Computed values

When Ru5Zn2B4 (space group Pbam) is calculated with r2SCAN, the unscreened plasma energy of free electrons is 3.08 eV, the least unscreened plasma energy over polarisations is 2.69 eV, the lowest plasmon is 23.46 eV, the sunlight absorbed by an opaque piece is 49 %, the daylight through a 10 nm film is 21 % and the width of hyperbolic range is 0.00 eV.

When HfZnGaAl (space group Pmmm) is calculated with r2SCAN, the unscreened plasma energy of free electrons is 6.01 eV, the least unscreened plasma energy over polarisations is 5.91 eV, the lowest plasmon is 16.07 eV, the sunlight absorbed by an opaque piece is 44 %, the daylight through a 10 nm film is 18 % and the width of hyperbolic range is 0.00 eV.